Simulation summary

2H-CuAlO2 (P63/mmc), Fe substituting for Al, 1 in 8
functional: HSE
calculated energy separation between the highest filled and lowest empty states: 0.931 eV
net magnetic moment of the simulation cell (spin only): 3 μ_B
highest spin moment of any atom: 2.945 μ_B

In5Ga3P6As2 (Pm), neutral P vacancy (site 1 of 6), 32-atom cell
functional: MS0
calculated energy separation between the highest filled and lowest empty states: 0.000 eV

cubic CdSe (No. 225), substitutional Ta on the Cd site, on 1 of 27 sublattice sites
functional: vdW-DF2
calculated energy separation between the highest filled and lowest empty states: 0.000 eV

cubic Ta3Zn2N (No. 213), substitutional P on the N site, on 1 of 4 sublattice sites
functional: GGA-PBEsol
calculated energy separation between the highest filled and lowest empty states: 0.000 eV